First-principles data

Crystal & Symmetry & Functional & net spin moment [μB per atom] \\
\hline
WFe₂Cu₂S₅ & #63 & r2SCAN+rVV10 & 0.00 \\